When 24R-SiC (space group R3m) (+1.5% uniaxial strain along [11-20], other dimensions held) is calculated with Vashishta (force field), the energy relative to the unstrained cell is 2.840 meV/atom and the uniaxial stress, positive in tension is 5.742 GPa.

We ran DFT-r2SCAN on ScCoSi (space group Pnma) (remark: doubtful: the average over energy may be far from the value at the Fermi level itself, and can even change the other way) and found that its density of states within about 0.4 eV of the Fermi level is 0.466 states/eV per atom.

When chromium(III) fluoride (CrF3) (space group No. 167) is calculated with WC (remark: doubtful), the mean electron effective mass is 3.46 electron masses.

We ran DFT (LDA) on Suzuki-type Cl8CoLi6 and found that its largest spin moment on one atom is 2.377 μB.